Simulation summary

With DFT (r2SCAN), we obtain for a Ga atom (bonded to 5 O; to 4 O without the defect; 2.48 Å from the defect) at an O vacancy holding two H (charge +2; as one H on metal and a hydroxyl; the missing O was bonded to 2 Ga and 1 Zn; nearest metals Ga at 1.8 Å, Ga at 1.9 Å, Zn at 2.6 Å, Ga at 2.9 Å and Ga at 3.7 Å) in amorphous In-Ga-Zn-O (In:Ga:Zn = 1:4:1) (remark: not checked against measurements; a learned potential made the glass; without the cell's charged background, about 0.2 eV higher per unit of positive charge; with the core hole its sign may differ) a Ga 1s binding energy shift in the initial-state approximation, relative to the Ga mean in the pristine film of 0.44 eV and an initial-state contribution to the Ga 1s binding energy shift, referenced to the same atom with no defect present of 0.57 eV.